crystal	system	method	remark	result
InGaZnO4 in the amorphous state	In atom (bonded to 6 O; 3.33 Å from the defect) at interstitial H (charge +1; as a hydroxyl; nearest metals In at 2.6 Å, In at 2.6 Å, In at 2.8 Å, Ga at 3.3 Å and In at 3.3 Å)	LAK on r2SCAN geometries	such values missed their lab check, which had only other elements; a learned potential made the glass	¹¹⁵In NQCC (C_Q) -205 MHz
α-cristobalite SiO2(101) with 4.9 single silanols per nm²	gain peak (mostly the bend of OH bonded to Si) in the infrared difference spectrum (after less before, reacting groups only, field normal to the surface, 20 cm-1 line width) of the step O-H* + Hf(NEtMe)4 → O-Hf(NEtMe)3* + HNEtMe, 1.6 nm² cell	r2SCAN+rVV10	not checked against measurements; the product may have lower forms	IR intensity gained per cell (single-line equivalent at equal height) 29 km/mol